{"compound": "Cd center in Al10Ga26N36", "method": "VASP (HSE06 on PBE+U geometries)", "log10 of the hole capture coefficient [cm³/s]": -8.60, "luminescence energy [eV]": 2.69, "radiative electron capture coefficient [10⁻¹³ cm³/s]": 0.499}
{"compound": "Sr in GaN", "method": "HSE06 multiphonon capture (equal parabolas, linear coupling) plus radiative capture", "log10 of the hole capture coefficient [cm³/s]": -7.63}
{"compound": "Hg–S pair in Al12Ga24N36", "method": "VASP (PBE+U)", "log10 of the hole capture coefficient [cm³/s]": -6.83, "radiative electron capture coefficient [10⁻¹³ cm³/s]": 3.63}
{"compound": "Hg center in Ga30In6N36", "method": "VASP (HSE06 on PBE+U geometries)", "log10 of the hole capture coefficient [cm³/s]": -7.53, "radiative electron capture coefficient [10⁻¹³ cm³/s]": 0.205}